DFT results

At the HSE06 hybrid DFT level, Cl on O's site in monoclinic ZrO2 [P21/c] (charge +2, spin 1/2, on the O site with 3 Zr at a mean 2.09 Å, about C1 symmetry, nucleus: Zr with 6 O at 2.02 to 2.33 Å and 1 Cl at 2.45 Å, 2.33 Å from the atom with the most spin) (remark: this charge is never the stable one; the isotropic part lacks core polarization) shows an axial ⁹¹Zr hyperfine coupling b (A∥ = a + 2b) of -0.84 MHz.